Calculated properties

- RuO(OH)* → RuO* + OH* on Ru(10-11): rev-vdW-DF2 Ru-O distance in the transition state (breaking bond) 2.70 Å, magnitude of the transition state's imaginary frequency (rigid slab) 164 cm-1, net Bader charge on the adsorbate in the transition state -1.00 e, zero-point correction to the forward barrier -0.04 eV